DFT results

crystal  space group  system  theory  remark  result
alpha-cuprous tetrachloroaluminate  -  shear strain of +4.5% between the [001] and [110] directions  r2SCAN meta-GGA  -  m_h* (harmonic average over directions) 2.819 m0
ordered ZnS0.2Se0.6Te0.2  Imm2  -  DFT-LDA  -  m_h* (harmonic average over directions) 0.221 m0
ordered MgTe0.5S0.5  P-4m2  -  DFT-LDA  -  m_h* (harmonic average over directions) 0.584 m0
HfSiO4 (hafnium(IV) silicate)  R-3m  -  TPSS  -  m_h* (harmonic average over directions) 0.934 m0
AlN (aluminium nitride)  P63/mmc  P = 1.5 GPa  DFT-LDA  -  m_h* (harmonic average over directions) 1.661 m0
CsH2SbO4  P21  -  PBE+D3  doubtful  m_h* (harmonic average over directions) 8.258 m0
ordered Ga0.75Al0.25N  P3m1  -  DFT (PBEsol)  -  m_h* (harmonic average over directions) 0.530 m0
Sc2BN3  P63mc  -  DFT-LDA  -  m_h* (harmonic average over directions) 2.527 m0
alpha-quartz silicon(IV) oxide  P3221  (0001)-plane biaxial strain: +1%  r2SCAN meta-GGA  doubtful: the differences between the cells may be largely numerical noise or rounding  m_h* (harmonic average over directions) 3.304 m0
Ruddlesden-Popper distrontium titanate  I4/mmm  P = 4 GPa  WC  -  m_h* (harmonic average over directions) 1.374 m0
CuGaSSe  Cc  (100)-plane biaxial strain: -2.4%  AM05+U  -  m_h* (harmonic average over directions) 0.307 m0; strain energy 10.84 meV/atom; average in-plane normal stress (+ tensile, − compressive) -3.663 GPa
MoSeS (molybdenum sulfoselenide)  P-3m1  (0001)-plane biaxial strain: +1.6%  DFT-LDA  doubtful: the gap is so narrow that the bands may be inverted  m_h* (harmonic average over directions) 0.806 m0
ordered Ta0.25Nb0.75N  Pmm2  uniaxially strained by -1.5% along [010]  DFT (PBE)  doubtful  m_h* (harmonic average over directions) 0.843 m0
ordered SnPtS3.5Se0.5  P3m1  (0001)-plane biaxial strain: -1.5%  DFT-LDA  -  m_h* (harmonic average over directions) 0.773 m0
Cd4HfSnO8  P2/m  P = 2.5 GPa  r2SCAN meta-GGA  doubtful  m_h* (harmonic average over directions) 2.137 m0
tetragonal spinel lithium zinc niobate  -  uniaxially strained by +0.8% along [001]  DFT (PBEsol)  -  m_h* (harmonic average over directions) 2.463 m0; strain energy 0.147 meV/atom; σ (uniaxial, tension positive) 0.723 GPa